Computed values

RPBE + transition-state theory with r2SCAN vibrations gives ZrSi2 in Cmcm (stoichiometric crystal) (remark: the same calculation in r2SCAN missed its lab check on diffusion in compounds; a lower path may exist) an Arrhenius activation energy of the a-axis net-transport diffusion coefficient (not the tracer one) of Si at 300 °C of 2.20 eV, a lg D of Si parallel to a at 100 °C, mass-transport diffusivity rather than tracer diffusivity, D in cm² s⁻¹ of -30.5, a lg D of Si parallel to a at 300 °C, mass-transport diffusivity rather than tracer diffusivity, D in cm² s⁻¹ of -20.1 and a lg D of Si parallel to a at 400 °C, mass-transport diffusivity rather than tracer diffusivity, D in cm² s⁻¹ of -17.2.

r2SCAN + transition-state theory with r2SCAN vibrations gives HfSi in Pnma (0.2 at.% excess Si) (remark: this method missed its lab check on diffusion in compounds; a lower path may exist) a -d ln D/d(1/kBT) at 300 °C, D being the net-transport (not tracer) diffusivity of Si along b of 3.13 eV, a base-10 logarithm of the net-transport diffusion coefficient of silicon along [010], as distinct from its tracer value, in cm²/s at 100 °C of -48.4, a base-10 logarithm of the net-transport diffusion coefficient of silicon along [010], as distinct from its tracer value, in cm²/s at 300 °C of -33.6, a base-10 logarithm of the net-transport diffusion coefficient of silicon along [010], as distinct from its tracer value, in cm²/s at 400 °C of -29.5, a pre-exponential D0 for net mass transport of Si along [010], non-tracer of 8e-07 cm²/s and a Va of D_Si parallel to the b-axis (net-transport diffusivity, not tracer) of 1.15 atomic volumes.

RPBE + transition-state theory with r2SCAN vibrations gives IrSi in Pnma (stoichiometric crystal) (remark: the same calculation in r2SCAN missed its lab check on diffusion in compounds; the perfect crystal would probably distort at 0 K; a lower path may exist; the crystal distorts easily, so it may depend on the cell; may not be converged with the cell's size) an Arrhenius activation energy of the a-axis net-transport diffusion coefficient (not the tracer one) of Si at 300 °C of 3.15 eV, a lg D of Si parallel to a at 100 °C, mass-transport diffusivity rather than tracer diffusivity, D in cm² s⁻¹ of -46.8, a lg D of Si parallel to a at 300 °C, mass-transport diffusivity rather than tracer diffusivity, D in cm² s⁻¹ of -31.9 and a lg D of Si parallel to a at 400 °C, mass-transport diffusivity rather than tracer diffusivity, D in cm² s⁻¹ of -27.8.

RPBE + transition-state theory with r2SCAN vibrations gives Hf2Si in I4/mcm (0.2 at.% excess Si) (remark: the same calculation in r2SCAN missed its lab check on diffusion in compounds; a lower path may exist) an Ea(Si, ∥ c, 300 °C) for net transport, non-tracer of 3.13 eV, a log10 of the mass-transport (non-tracer) diffusion coefficient of Si along the c axis in cm²/s at 100 °C of -44.7, a log10 of the mass-transport (non-tracer) diffusion coefficient of Si along the c axis in cm²/s at 300 °C of -30.0 and a log10 of the mass-transport (non-tracer) diffusion coefficient of Si along the c axis in cm²/s at 400 °C of -25.9.

r2SCAN + transition-state theory with r2SCAN vibrations gives ScSi in Cmcm (stoichiometric crystal) (remark: this method missed its lab check on diffusion in compounds; a lower path may exist) a -d ln D/d(1/kBT) at 300 °C, D being the net-transport (not tracer) diffusivity of Si along b of 5.14 eV, a base-10 logarithm of the net-transport diffusion coefficient of silicon along [010], as distinct from its tracer value, in cm²/s at 100 °C of -68.2, a base-10 logarithm of the net-transport diffusion coefficient of silicon along [010], as distinct from its tracer value, in cm²/s at 300 °C of -43.9, a base-10 logarithm of the net-transport diffusion coefficient of silicon along [010], as distinct from its tracer value, in cm²/s at 400 °C of -37.2, a pre-exponential D0 for net mass transport of Si along [010], non-tracer of 20 cm²/s and a Va of D_Si parallel to the b-axis (net-transport diffusivity, not tracer) of 0.54 atomic volumes.